First-principles data

CrTi₃N₄ in Pm3̄m / PBEsol+SOC (remark: doubtful: it includes the strain energy of another functional's geometry) / excess enthalpy over a mechanical mixture of Fm3̄m TiN and Fm3̄m CrN: -28.62 meV per atom